Computed values

Crystal; Symmetry; Case; Method; Remark; Result
β-Si3N4; -; C_N–Va_N center, charge -1, spin 1/2, on the N site with 3 Si at a mean 1.73 Å and the N site with 3 Si at a mean 1.74 Å, about Cs symmetry, nucleus: N with 3 Si at 1.72 to 1.77 Å, 1.77 Å from the atom with the most spin; r2SCAN on HSE06 geometries; -; "CQ(¹⁴N) -2.20 MHz; net spin within the atom's Voronoi cell 0.080 electrons"
antiparallel bilayer of CdBr2 on InSe sliding from AbbA BaC to AbbA CbA stacking; -; site letters run upward, cations lowercase and anions uppercase, layers constrained to equal in-plane lattice constants; optB86b-vdW; not checked against measurements; "a-axis lattice constant 4.002 angstrom; change in the potential step ΔV = V(vacuum above) − V(vacuum below) 15.0 mV; switchable out-of-plane polarization P_2D (half the absolute change in dipole per area) 0.066 pC/m"
SiBr2Cl2(ads) → SiBr2Cl(ads) + Cl(ads) on Si-terminated NbSi2(10-12); -; -; harmonic transition-state theory on RPBE//rev-vdW-DF2; a lower path, on which other bonds change too, may exist; "log10(k_rev/s⁻¹) at 300 °C, per site at unit coverages -0.3; log10 of the reactive uptake coefficient per gas-surface collision at T = 300 °C -13.0"
Nb; -; Ga_Nb defect; DFT-PBEsol; this method missed its lab check; isotropic elastic dipole (positive for lattice expansion) -3.5 eV
Sr2Cu6P5; I4/mmm, No. 139; r²SCAN geometry; DFT-HSE06; -; "ρ₀λ product along a (constant mean free path approximation) 30.9 ×10⁻¹⁶ Ω m²; (ρ₀λ)_c, constant mean free path 44.8 ×10⁻¹⁶ Ω m²; ρ×λ figure of merit (constant mean free path, from the isotropic average of the conductivity tensor) 34.5 ×10⁻¹⁶ Ω m²"
calcium-doped tetragonal ZrO2 (P42/nmc), 3.12% of cation sites, with O vacancies on 1.56% (compensating) plus 1.56% (uncompensated) of O sites; -; σ = 0, single SQS configuration, Zr31CaO62; DFT-HSE06; not checked against measurements; theoretical bandgap energy (counting any defect levels) 2.19 eV
CH3NHCHCH2 on Rh(111); -; -; optB88-vdW//rev-vdW-DF2; the same calculation in rev-vdW-DF2 missed its lab check; "adsorption energy (negative values indicate binding) -1.95 eV; formation energy w.r.t. CH4(g) + NH3(g) + H2(g) 1.61 eV"
hydroxylated α-Al2O3(0001) surface (15.3 bridging OH nm⁻²); -; "reaction O-H* + (O)2AlEt* → (O)3Al* + C2H6 (later ligand exchange; following O-H* + AlEt3 → O-AlEt2* + C2H6 and then O-H* + O-AlEt2* → (O)2AlEt* + C2H6; the grafted Al is bonded to one Al, two O and one OH of the surface), surface supercell of 1.37 nm²"; r2SCAN+rVV10; not checked against measurements; "energy of reaction to the separated products 1.73 eV; reaction energy to separated products at the most favourable site found 1.35 eV"
free-standing (001) slab of polar orthorhombic (Pca21) ZrO2 with 6 cation layers; -; polar axis [001], 2 HCl added to each side of the 27 Å² surface cell, positive and negative refer to the as-cut polarization; LDA on r2SCAN+rVV10 geometries; "not checked against measurements; the film left that phase as it relaxed, and what it became depends on the search; sensitive to the arrangement of H"; vacuum level difference between the polar faces (positive minus negative) -0.01 eV
diamond cubic Si; Fd-3m; vacancy of Si next to interstitial F, charge 0, spin 1/2, about Cs symmetry, nucleus: Si with 3 Si at 2.35 to 2.48 Å, 3.84 Å from the atom with the most spin, mean of 2 alike; DFT-HSE06; the isotropic part lacks core polarization; "weakest principal silicon-29 hyperfine coupling -28.2 MHz; intermediate-magnitude principal value of the ²⁹Si hyperfine tensor -29.3 MHz; silicon-29 hyperfine interaction along the principal axis of strongest coupling -33.2 MHz"
SiO2(101) (α-cristobalite, single SiOH: 4.9 nm⁻²); -; "C atom (in C6H17N2OZr; bonded to 3 H and N; C-N 1.45 Å) of the adsorbed product of the step O-Zr(NEtMe)3* + H2O → O-Zr(NEtMe)2(OH)* + HNEtMe (earlier: Zr(NEtMe)4 binds at O-H and loses NEtMe as HNEtMe), coverage = 0.61/nm2"; HSE06 ΔSCF on r2SCAN+rVV10 geometries; "its lab check passed, but had no case like this; the product may have lower forms"; EB(C 1s) (adsorbate-free surface E_vac = 0, calibrated to one experimental line) 291.15 eV
surface reaction hfac(ads) + H2O2(ads) → Hhfac(ads) + OOH(ads) on Ir(111); -; Hhfac: hexafluoroacetylacetone (enol), hfac: hexafluoroacetylacetonate; RPBE//rev-vdW-DF2; "a lower minimum lies just before the saddle; the top lies below the separated reactants or products"; activation energy relative to the separately adsorbed reactants -0.17 eV
nickel (111) substrate carrying an adsorbed layer of atomic nitrogen; -; A = 0.85 nm²; RPBE//rev-vdW-DF2; "not checked against measurements; the surface itself rearranges; at best metastable in rev-vdW-DF2"; integral formation energy per adsorbate at 14.2 nm⁻², referred to gaseous N2 0.89 eV
gaseous SiEtCl3⁻; -; doublet, anion of: trichloro(ethyl)silane; ωB97X-D3(BJ); -; widest Cl–Si–Cl angle 157 degrees
O vacancy with added 2 H near the interface of orthorhombic Hf0.5Zr0.5O2(100) on amorphous SiO2; -; 0.7 Å deep in the o-phase Hf0.5Zr0.5O2, relative to interface 1; DFT-HSE06; "one site in one model; a metastable level; this method missed its lab check"; "ε(+2/+1) − E_VBM (orthorhombic Hf0.5Zr0.5O2) 5.02 eV; ε(+1/0) − E_VBM (orthorhombic Hf0.5Zr0.5O2) 3.62 eV"
reaction Al(CH3)(Cp)* → Al(CH3)* + (Cp)* on Al-terminated RuAl(100); -; -; harmonic transition-state theory on RPBE//rev-vdW-DF2; -; "log10 k_fwd (s⁻¹) at 200 °C 9.5; log10 k_fwd (s⁻¹) at 300 °C 10.3; log10 k_fwd (s⁻¹) at 400 °C 10.9; log10(k_rev/s⁻¹) at 300 °C, per site at unit coverages 10.0"